{"formula": "a-InGaZnO (In:Ga:Zn = 2:3:1)", "case": "In atom (neighbours O at 2.07, 2.08, 2.09, 2.24, 2.25 and 2.41 Å; nearest metal Ga at 3.09 Å; 7.07 Å from the defect) at an O vacancy holding one H (charge 0; as H on metal; the missing O was bonded to 1 In and 2 Ga; nearest metals Ga at 1.7 Å, In at 2.2 Å, Ga at 2.4 Å, Ga at 3.4 Å and Ga at 3.8 Å)", "xc": "HSE06 on r2SCAN geometries", "remark": "a learned potential made the glass; this form is never the stable one in HSE06", "net s spin on the atom (in its PAW sphere) [electrons]": 0.002, "net p spin on the atom (in its PAW sphere) [electrons]": 0.003, "net d spin on the atom (in its PAW sphere) [electrons]": 0.002}
{"formula": "non-crystalline In-Zn oxide of metal composition In:Zn = 5:1", "case": "Zn atom (neighbours O at 1.85, 1.86 and 1.94 Å; H at 1.75 Å; nearest metal In at 3.08 Å; 1.75 Å from the defect) at interstitial H (charge 0; as H on metal; nearest metals Zn at 1.8 Å, In at 2.2 Å, In at 2.8 Å, In at 3.0 Å and Zn at 3.1 Å)", "xc": "LAK on r2SCAN geometries", "remark": "a learned potential made the glass; the structure isn't a minimum in HSE06; this form is never the stable one in HSE06", "net s spin on the atom (in its PAW sphere) [electrons]": -0.014, "net p spin on the atom (in its PAW sphere) [electrons]": 0.004, "net d spin on the atom (in its PAW sphere) [electrons]": 0.082}
{"formula": "non-crystalline Ga-Zn oxide of metal composition Ga:Zn = 1:1", "case": "O atom (neighbours Ga at 1.87 Å (which has 4 O), Ga at 1.88 Å (3 O), Ga at 1.91 Å (4 O); 3.26 Å from the defect) at an O vacancy holding one H (charge 0; as H on metal; the missing O was bonded to 1 Ga and 2 Zn; nearest metals Zn at 1.6 Å, Ga at 1.9 Å, Zn at 1.9 Å, Ga at 3.3 Å and Ga at 3.4 Å)", "xc": "DFT-r2SCAN", "remark": "a learned potential made the glass; this form is never the stable one in HSE06", "net s spin on the atom (in its PAW sphere) [electrons]": 0.013, "net p spin on the atom (in its PAW sphere) [electrons]": 0.058}
{"formula": "non-crystalline In-Ga oxide of metal composition In:Ga = 1:2", "case": "H atom (neighbours In at 1.79 Å (which has 4 O), In at 2.27 Å (5 O); nearest O at 2.29 and 2.72 Å) at an O vacancy holding one H (charge 0; as H on metal; the missing O was bonded to 4 In; nearest metals In at 2.0 Å, In at 2.3 Å, In at 2.4 Å, Ga at 3.4 Å and Ga at 3.6 Å)", "xc": "LAK on r2SCAN geometries", "remark": "a learned potential made the glass; it may ionize in a larger cell; this form is never the stable one in HSE06", "net s spin on the atom (in its PAW sphere) [electrons]": 0.006}
{"formula": "a-InGaZnO (In:Ga:Zn = 1:4:1)", "case": "Ga atom (neighbours O at 1.81, 1.82, 1.89 and 1.90 Å; nearest metal In at 2.85 Å; 6.15 Å from the defect) at an O vacancy holding one H (charge 0; as H on metal; the missing O was bonded to 3 Ga; nearest metals Ga at 1.8 Å, Ga at 2.1 Å, Ga at 2.3 Å, Zn at 2.8 Å and Ga at 3.1 Å)", "xc": "LAK on r2SCAN geometries", "remark": "a learned potential made the glass; this form is never the stable one in HSE06", "net s spin on the atom (in its PAW sphere) [electrons]": 0.008, "net p spin on the atom (in its PAW sphere) [electrons]": 0.006, "net d spin on the atom (in its PAW sphere) [electrons]": 0.000}
{"formula": "low-density amorphous InGaZnO4 (4.75 g/cm³)", "case": "In atom (neighbours O at 2.11, 2.12, 2.15, 2.16 and 2.21 Å; nearest metal Ga at 3.00 Å; 5.48 Å from the defect) at an O vacancy holding one H (charge 0; as H on metal; the missing O was bonded to 2 In and 1 Zn; nearest metals In at 1.6 Å, Zn at 2.4 Å, In at 2.4 Å, Ga at 3.0 Å and In at 3.7 Å)", "xc": "LAK on r2SCAN geometries", "remark": "a learned potential made the glass; it may ionize in a larger cell; this form is never the stable one in HSE06", "net s spin on the atom (in its PAW sphere) [electrons]": 0.006, "net p spin on the atom (in its PAW sphere) [electrons]": 0.003, "net d spin on the atom (in its PAW sphere) [electrons]": 0.001}
{"formula": "amorphous In-Ga-Zn oxide (In:Ga:Zn = 4:1:1)", "case": "O atom (neighbours Zn at 1.95 Å (which has 4 O), Zn at 1.99 Å (5 O), Zn at 2.13 Å (4 O), In at 2.14 Å (3 O); 3.32 Å from the defect) at an O vacancy with one H 4.2 Å away (charge 0; as H on metal; the missing O was bonded to 1 In and 2 Ga; the metals nearest to the vacant site are In at 1.9 Å, Zn at 2.0 Å, In at 2.4 Å, In at 2.5 Å and Ga at 3.4 Å)", "xc": "HSE06 on r2SCAN geometries", "remark": "a learned potential made the glass; the structure isn't a minimum in HSE06; this form is never the stable one in HSE06", "net s spin on the atom (in its PAW sphere) [electrons]": 0.004, "net p spin on the atom (in its PAW sphere) [electrons]": 0.056}